Computed values

With PBE0-D3(BJ)//ωB97X-D3(BJ), we obtain for the gas-phase abstraction Ni(tmeda)Cl2 + H → Ni(tmeda)Cl + HCl (tmeda: tetramethylethylenediamine) (remark: the same calculation in ωB97M-V missed its lab check on transition metals' reaction enthalpies) a 298 K reaction enthalpy of -70.2 kJ mol⁻¹.
With RPBE ΔSCF on r2SCAN+rVV10 geometries, we obtain for a Si atom (bonded to 3 Cl and Si; one of 2 alike) of intact adsorbed Si2Cl6 on NiSi(010) (clean surface, Pnma indexing, b = shortest axis) (coverage = 0.89/nm2) (remark: not checked against measurements; the thin slab distorts; the surface is metastable, as it has a lower form; at best metastable, as a reacted form is lower) a work-function-corrected Si 2p3/2 BE shift (adsorbate-free surface Φ added) relative to Si bonded to 3 Cl and Si in gas-phase Si2Cl6 of -1.52 eV.
With B3LYP-D4/C-PCM, we obtain for the second intermediate in the aqueous cleavage of the Nb-O bond of NbO(OH)2-ONbO(OH)2 (a cluster model of Nb2O5) by H3PO4 (3 further explicit waters, etchant at 1 mol/L, a path on which the metal first binds the new group; at this point: with the bond whole and a new group other than water on the metal) a niobium–oxygen separation along the bond to the leaving group of 1.966 Å.
Calculations on an O atom (in F4HMoO; bonded to H and Mo, and to Hf of the surface) of the adsorbed product of the step O-MoF5* + H2O → O-MoF4(OH)* + HF (earlier: MoF6 binds at O-H and loses F as HF) on surface-hydroxylated m-HfO2(-111) (2.3 OH_t and 2.3 OH_br per nm²) (coverage = 0.76/nm2) with r2SCAN ΔSCF on r2SCAN+rVV10 geometries (remark: not checked against measurements; the product may have lower forms) yield an O 1s binding energy shift relative to O bonded to 2 H in gas-phase H2O of -2.23 eV, an O 1s XPS shift due to initial-state effects, relative to O with 2 bonded H neighbors in H2O vapor of 1.27 eV and a final-state contribution to the O 1s core-level shift relative to O bonded to 2 H in gas-phase H2O of -3.50 eV.
With ωB97M-V/SMD//B3LYP-D4, we obtain for the aqueous cleavage of the P-O bond of PO(OH)2-OSi(OH)3 (a cluster model of phosphosilicate glass) by HF with H3O⁺ (3 extra explicit H2O, [preassociated etchant] = 1 M, associative mechanism) (remark: this method missed its lab check) a maximum Gibbs energy rise from the reactants or any minimum to a later transition state at 25 °C of 93.6 kJ mol⁻¹ and a per-bond log10 TST rate (rate in s⁻¹) for 1 M preassociated etchant at T = 25 °C of -3.6.
Calculations on the reaction SiH4(g) + H* → SiH3* + H2(g) (exchange with a surface group; the molecule's Si atom gives one of its own H atoms to the leaving group, and takes the surface's) at a surface Si atom on hydrogen-covered silicon (001)-2×1 surface with its in-plane lattice parameter changed by +3.0% (2.51 nm² supercell) with transition-state theory on rev-vdW-DF2//r2SCAN+rVV10 (remark: not checked against measurements) yield a log₁₀ of the rate of crossing the barrier from the gas, per free site, in s⁻¹, at p = 1 Torr and T = 400 °C of -10.4, a log₁₀ of the rate of crossing the barrier from the gas, per free site, in s⁻¹, at p = 1 Torr and T = 600 °C of -6.8, a log₁₀ of the rate of crossing the barrier from the gas, per free site, in s⁻¹, at p = 1 Torr and T = 800 °C of -4.6, a log₁₀ of the rate of crossing the barrier from the gas, per free site, in s⁻¹, at p = 1 Torr and T = 1000 °C of -3.0 and a log10 of the rate constant in s⁻¹ from the adsorbed state at 400 °C of -3.0.
With DD-PBE0, we obtain for chlorine interstitial (Cl_i) in amorphous InGaZnO4 (site where it relaxes to chloride at q = -1, with a Cl–In bond of 2.64 Å and a Cl–Zn bond of 2.64 Å, Fermi level at the CBM, referenced to ½Cl2) (remark: a learned potential made the glass; not checked against measurements; one site in one model) an E^f (q = -1) of -1.95 eV.
With r2SCAN with HSE06 band edges, we obtain for a Re substitutional on Zr in ferroelectric orthorhombic zirconia (remark: such peaks were too low in GaN) a PL band maximum ħω_max for radiative capture of a VBM hole in charge state 0 of 1.94 eV.